Computed values

IrRhCuGa [F-43m] / r2SCAN meta-GGA / formation energy -0.29 eV/atom
monoclinic Ba6S5Te [C2/m, #12] / B1WC / theoretical band gap 2.74 eV
NaCl-type gallium telluride, -3% uniaxial strain along [111] / r2SCAN meta-GGA / density of states within about 0.2 eV of the Fermi level 0.392 states/eV per atom / mean Fermi velocity 11.35 10⁵ m/s / energy relative to the unstrained cell 3.878 meV/atom / uniaxial stress, positive in tension -1.853 GPa
trigonal LaY2LuO6 [P3m1, #156], -0.5% biaxial strain in the (0001) plane / vdW-DF2 (remark: doubtful: the cell isn't fully relaxed) / volume 15.0 Å³/atom
Y2ZnGa [P4/mmm] / MACE-MPA-0 (machine-learned potential) / bulk modulus 65 GPa
orthorhombic O (oxygen) [Cmcm, #63], at 6 GPa / r²SCAN+D3(BJ) (remark: doubtful) / mean distance to the nearest neighbour 1.201 Å / shortest distance from O to its first shell of neighbours 1.201 Å / longest distance from O to its first shell of neighbours 1.201 Å / change in volume -17.45 %
monoclinic Na2LiAg2AuC6 [C2, #5] / r²SCAN+D4 / mean electronic relative permittivity 3.794 / long-wavelength refractive index (mean over directions) 1.948
MnZn3N [P4/mmm] / PET-OMat-S (machine-learned potential) / volume 13.5 Å³/atom
hexagonal GdCuO2 [P63/mmc, #194], -3% biaxial strain in the (0001) plane, other dimensions held / DFT (PBEsol) / magnetic moment 1.75 μB/atom
monoclinic CaO2 (calcium peroxide) [C2/c, #15], -4.5% biaxial strain in the (001) plane / r2SCAN meta-GGA / lattice constant a 6.782 Å / lattice constant b 3.407 Å / lattice constant c 6.837 Å / density 3.412 g/cm³ / mean distance to the nearest neighbour 1.778 Å / shortest distance from Ca to its first shell of neighbours 2.355 Å [experimental value: unstrained CaO2 (I4/mmm): density = 3.23 g/cm³]
monoclinic HgZn3S4 [Cm, #8], at 1 GPa / HSE06 hybrid DFT / theoretical smallest direct gap 2.284 eV
tetragonal SrAuCuGe2 [I-4m2, #119], +1.5% biaxial strain in the (001) plane / DFT (PBEsol) / density of states within about 0.2 eV of the Fermi level 0.315 states/eV per atom / energy relative to the unstrained cell 3.293 meV/atom / mean in-plane stress, positive in tension 1.801 GPa